First-principles data

r²SCAN predicts that Sn2TaTi5 (P-4m2, tetragonal) has a worst-axis resistivity scaling figure of merit ρ_0 × λ of 17.4 ×10⁻¹⁶ Ω m² and a degree of spin polarization of the current of 36 %.
r2SCAN+rVV10 gives SbP5 (Cm) a bulk-to-shear modulus ratio of 1.40, a longitudinal acoustic velocity of 3.75 km/s, a sound velocity v_T (shear mode) of 2.27 km/s, a v_m of 2.51 km/s, a T_Debye of 261 K and a minimal lattice thermal conductivity (k_min) of 0.57 W/(m K).
r²SCAN gives Ba2InMg (Fm-3m, cubic) an electronic DOS at the Fermi energy of 0.91 per eV per atom.
r2SCAN+rVV10 predicts that Cl8Sr3Tl2 (C2/m, monoclinic) has a first-neighbor distance r(Sr–Cl) of 2.84 Å and a first-neighbor distance r(Tl–Cl) of 3.13 Å.
r²SCAN gives Co3Ir (P-6m2) a bare plasma frequency ω_pl of 6.21 eV, an rms Fermi velocity ⟨v_F²⟩^(1/2) of 4.67 ×10⁵ m/s, a ρ·λ of 7.43 ×10⁻¹⁶ Ω m², a lowest plasma frequency ω_p of 5.51 eV, a plasma frequency along the direction where it is highest of 6.53 eV and a figure of merit ρλ along the optimal transport axis of 7.28 ×10⁻¹⁶ Ω m².
r2SCAN+U shifted to the HSE06 gap predicts that RbSrCrF6 (Imma) has a n (E ∥ a, λ = 589 nm) of 1.45, a real part of the refractive index for E ∥ b at 589 nm of 1.48 and an index of refraction for c-polarized light (589 nm) of 1.48.
r²SCAN gives Bi2CaO8Ru (P2/m, monoclinic) a second-order elastic constant C46 of 14.0 GPa.
r2SCAN+rVV10 predicts that KLa4Te5 (Immm, orthorhombic) has a bare conduction-electron plasma energy E_p of 3.14 eV, a smallest principal Drude plasma energy ħω_p of 2.01 eV, a lowest plasmon frequency of 12.93 eV, an absorptance averaged over the solar spectrum in the opaque limit of 66 %, a T_lum (film thickness 10 nm) of 77 % and a spectral width of the hyperbolic regime of 0.08 eV.
r²SCAN gives Y2Co2In2C (C2/m) an average Bader charge of Y of 1.71 e, an average Bader charge of Co of -0.27 e, an average Bader charge of In of -0.69 e and an average Bader charge of C of -1.49 e.
r²SCAN gives CaFe2P2 (I4/mmm, tetragonal) a fractional change in magnetic moment per fractional change in volume of 1.45 and a bulk modulus (K) of 50.7 GPa.
r²SCAN gives B14BeCa (Imma, orthorhombic) an effective mass of electrons of 0.37 mₑ.
r²SCAN predicts that Pd12Ag3Ge (P4/mmm) has a formation energy from the elements of -0.10 eV/atom.
r²SCAN gives GePtV (P21/m, monoclinic) a formation energy from the elements of -0.47 eV/atom.
r²SCAN predicts that B2Ir3Na (P6/mmm, hexagonal) has a volume-normalised absorption cross-section of a small spherical particle in water over 400–700 nm of 20 μm²/μm³ and a volume-normalised absorption cross-section of a small spherical particle in water over 700–1350 nm of 7.8 μm²/μm³.
r²SCAN gives Ho3Mn3Ga2Si (P-62m) an occupation n_5d per Ho atom of 2.2, a mean energy of the filled holmium 5d states measured from the Fermi level of -2.08 eV, an occupation n_3d per Mn atom of 5.5, a mean energy of the filled manganese 3d states measured from the Fermi level of -3.20 eV, an occupation n_4s per Ga atom of 1.2 and a mean energy of the filled gallium 4s states measured from the Fermi level of -6.41 eV.
r2SCAN+rVV10 predicts that ordered Rb0.5Na1.5AgBi (Pm, monoclinic) has a cell volume per atom of 30.0 Å³/atom.
HSE gives CsBaCrF6 (Imma) a magnitude of the largest Cr magnetic moment within atomic spheres of 2.42 Bohr magnetons.
r²SCAN predicts that Li3S8SnY3 (R-3m, rhombohedral) has an occupation n_4d per Y atom of 1.7, an occupation n_5s per Sn atom of 1.1, a mean energy of the filled tin 5s states measured from the valence band edge of -7.36 eV, an occupation n_5p per Sn atom of 2.0, an occupation n_3p per S atom of 4.9 and a mean energy of the filled sulfur 3p states measured from the valence band edge of -1.68 eV.
r²SCAN predicts that Rb2GaB5O10·4H2O (C2221, orthorhombic) has an effective mass of electrons of 0.58 mₑ.
r²SCAN predicts that Mn6FeCo5 (Immm) has a magnetic moment of 1.92 μB/atom.
r²SCAN gives FePd5Pt2 (Pbam) an absolute local spin moment on Fe including SOC of 3.56 Bohr magnetons, an absolute local spin moment on Pd including SOC of 0.26 Bohr magnetons, an absolute local spin moment on Pt including SOC of 0.33 Bohr magnetons and a net spin moment with SOC of 5.32 μB per formula unit.
r2SCAN+rVV10 predicts that C10H16CdN6NiO2 (C2/c, monoclinic) has an electric field gradient V_zz at O of -19.1 ×10²¹ V/m², an electric field gradient asymmetry η at the oxygen nucleus of 0.86, a magnitude of the O quadrupole coupling constant of 11.8 MHz and a highest NQR transition frequency for O of 3.21 MHz.
r2SCAN shifted to the HSE06 gap gives AgAlO4Si (R3c, rhombohedral) a real part of the refractive index at 589 nm with the electric field perpendicular to c of 1.51 and an index of refraction for c-polarized light (589 nm) of 1.53.
r2SCAN+rVV10 predicts that BiIn2Sn2 (P-3m1, trigonal) has an imaginary part of the interband dielectric function at 3 eV of 7.9 and an imaginary part of the interband dielectric function at 5 eV of 1.6.